Calculated properties

Q: What does r2SCAN meta-GGA give for Al_{Se}^0 in copper aluminium diselenide (No. 84) (simulation box of 32 atoms)?
A: The net spin magnetisation per cell is 1 μ_B and the largest single-site spin moment (m_max) is 0.085 μ_B.

Task: estimate the DFT (PBEsol) result for C_{O} (site 1 of 2) in strontium zirconium oxide (No. 62) (site fraction 1/24).
Answer: net spin magnetisation per cell 2 μ_B

Task: estimate the r2SCAN+D3(BJ) result for V_{B}^0 in AlBNP (No. 160) (simulation box of 64 atoms) (remark: doubtful: the moment doesn't fit the electron count, so bands are partly filled on this k-mesh).
Answer: net spin magnetisation per cell 0.778 μ_B and largest single-site spin moment (m_max) 0.094 μ_B

Task: estimate the PBEsol+SOC result for Re_{Ta} in wolframite-type gallium orthotantalate (site fraction 1/4) (remark: doubtful: the moment doesn't fit the electron count, so bands are partly filled on this k-mesh).
Answer: net spin magnetisation per cell 1.876 μ_B, largest single-site spin moment (m_max) 1.334 μ_B and maximum absolute m_orb over all atomic sites 0.283 μ_B

Task: estimate the rVV10 result for In_{Pb} (5-fold site) in Pb3CdS4 (No. 44) (site fraction 1/9) (remark: doubtful: the moment doesn't fit the electron count, so bands are partly filled on this k-mesh).
Answer: net spin magnetisation per cell 0.706 μ_B and largest single-site spin moment (m_max) 0.138 μ_B

Q: What does r2SCAN meta-GGA give for a neutral F vacancy in Na3MoO3F3 (R3) (30-atom cell)?
A: The net spin magnetisation per cell is 1 μ_B.

Q: What does r2SCAN meta-GGA give for K8Au2TeCl5 (Cmmm) (far pair)?
A: The net spin magnetisation per cell is 2 μ_B and the largest single-site spin moment (m_max) is 0.669 μ_B.

Q: What does vdW-DF give for Al substituting for Si in CuSiO3 (Pmma) (25% Al) (remark: not the ground state)?
A: The net spin magnetisation per cell is 3 μ_B and the largest single-site spin moment (m_max) is 0.467 μ_B.

Task: estimate the r2SCAN meta-GGA result for Li substituting for Si in ε-FeSi (P213) (1 in 16) (remark: doubtful: the moment doesn't fit the electron count, so bands are partly filled on this k-mesh).
Answer: net spin magnetisation per cell 20.55 μ_B and largest single-site spin moment (m_max) 1.807 μ_B

Task: estimate the HISS result for Fe_{Ga} (site 4 of 6) in Ga6N3As2Sb (No. 8) (site fraction 1/18).
Answer: net spin magnetisation per cell 4 μ_B and largest single-site spin moment (m_max) 3.368 μ_B

Task: estimate the r2SCAN meta-GGA result for Ge_{P} in MgSnP2O8 (No. 12) (site fraction 1/6).
Answer: net spin magnetisation per cell 1 μ_B and largest single-site spin moment (m_max) 0.659 μ_B

Q: What does r2SCAN meta-GGA give for V_{Al}^0 (next to 4 As) in Al3PAs2 (No. 119) (simulation box of 30 atoms)?
A: The net spin magnetisation per cell is 2.995 μ_B, the largest single-site spin moment (m_max) is 0.283 μ_B and the median optical transition energy E_med is 4.272 eV.